Compound & Space group & Case & Method & Remark & Result \\
\hline
Au & Fm-3m, no. 225 & freestanding 4.05-nm-thick (111)-oriented thin film, number of atomic layers: 17, T: 300 K, transport axis: [10-1] & PBEsol + non-self-consistent spin-orbit coupling on rescaled r2SCAN geometries & not checked against measurements & ballistic electrical conductance per unit transverse length 47.0 G₀/nm; Sharvin conductance per unit cross section GSh/A 0.908 ×10¹⁵ S/m²; Sharvin conductance per unit area relative to the bulk value 0.991; conductivity relative to bulk at the same constant relaxation time 0.939 \\
AlN, layered hexagonal, buckling suppressed by constraint, Lu dopant on 16.7% of cation sites & - & film constrained in plane to the (0001) net of the wurtzite phase, equibiaxial strain -2%, alloy modeled by one Al40Lu8N48 SQS & r2SCAN+rVV10 & - & effective number of nearest neighbors of Al 3.2; mean bond length of aluminum atoms 1.789 Å; effective number of nearest neighbors of Lu 4.2; mean bond length of lutetium atoms 2.090 Å; effective number of nearest neighbors of N 3.0; mean bond length of nitrogen atoms 1.806 Å \\